Computed values

Q: What does r²SCAN give for Li2CaPbCl6 (R3) (-3% [0001] uniaxial strain)?
A: The calculated band-gap energy is 4.4 eV.